## PdCuPTe₂ [#36]
LDA results
computed electronic band gap: 0.00 eV